formula & case & functional & remark & core-level Hf 4f7/2 binding-energy shift (relative to the substrate's own line) [eV] & initial-state part of the Hf 4f7/2 shift (relative to the substrate's own line) [eV] & final-state (screening) part of the Hf 4f7/2 shift (relative to the substrate's own line) [eV] \\
\hline
fluorinated m-HfO$_2$(001) with 7.6 bridging F/nm² & surface Hf atom (bonded to 5 O and 2 F, and to O of the adsorbate; 1.4 Å below the adsorbate-free surface's top heavy atom) beside adsorbed atomic O, θ = 0.95 nm⁻² & r²SCAN ΔSCF on r²SCAN+rVV10 geometries & its lab check passed, but had no case like this; one of several forms of this termination; the surface is metastable, as it has a lower form; less sure for a transition metal in a compound & 0.45 & 0.20 & 0.25 \\